First-principles data

CoNi2Ag3Sn6 (space group Pm) | HSE06 (remark: doubtful: it includes the strain energy of another functional's geometry) | ΔE_f 0.15 eV atom⁻¹
ordered Sn0.375Ge0.625 (space group P-43m) | PBEsol | ΔE_f 0.04 eV atom⁻¹